DFT results

p(2×2)-O/Ir(111) (0.25 ML, fcc hollow), surface Ir atom (bonded to O and 9 Ir, and to S of the adsorbate; 1.1 Å below the adsorbate-free surface's top heavy atom; one of 3 alike) beside reacted COS (split into CO (on Ir) and S (on Ir)), coverage 0.98 per nm² | r2SCAN+rVV10 (remark: other products may be lower) | length of the Ir–O bond 2.06 angstrom | shortest Ir–Ir bond 2.68 angstrom | largest bond length d(Ir–Ir) 2.82 angstrom | length of the Ir-S bond to the adsorbed species 2.30 angstrom